Calculated properties

crystal  space group  case  theory  defect formation energy [eV]
La3RhIn3Si2  P31m, #157  neutral In_La, 27-atom supercell, referenced to the pure elements  r²SCAN  2.36
YScN2  P2/m  neutral Y-on-Sc antisite (site 2 of 2), 24-atom cell, from the pure elements  r²SCAN  0.63